DFT results

C at the Σ7 (111) twist grain boundary in fcc Cu, 0.86 solute atoms per nm²
functional: RPBE
remark: the same calculation in r2SCAN missed its lab check
segregation energy at the most stable site, relative to the most stable site in bulk Cu (negative = bound): -0.46 eV